First-principles data

| Crystal | Symmetry | Case | Theory | Remark | Result |
|---|---|---|---|---|---|
| WNbS₂Se₂ | Cm | V_{S}⁰ center (site 4 of 4), 24-atom cell, from the pure elements | HSE06+D3(BJ) | doubtful: it includes the strain energy of another functional's geometry | formation energy 4.39 eV |
| Cu2AlBS4 | I-4 | - | HSE06 | - | calculated bandgap 3.02 eV |
| SrAuZn11 | P-1 | neutral Zn vacancy (next to 10 Zn), 26-atom cell | r2SCAN+SOC | - | average DOS within approximately ±0.4 eV of the Fermi level 0.321 states/eV per atom |
| scandium bismuth oxide Sc₂BiO₂ | I4/mmm | (101) surface plane, 10.5 Å film | r2SCAN | doubtful | average DOS within approximately ±0.2 eV of the Fermi level 0.098 states/eV per atom |